DFT results

compound, space group, method, remark, theoretical absorption onset energy minus bandgap [eV], direct optical absorption onset E_onset at 10 μm⁻¹ [eV], α_dir(589 nm) [per μm], ideal solar conversion efficiency of a 0.5 micron thick PV cell without phonon-assisted absorption [%]
Sm2UN4, Pbam, r2SCAN shifted to the HSE06 gap, 4f levels left out, 0.46, 3.12, 0.00, 5.5
Sr2CoPdO5, Cmc2_1, r2SCAN+U shifted to the HSE06 gap, -, 0.26, 2.32, 8.0, 25.3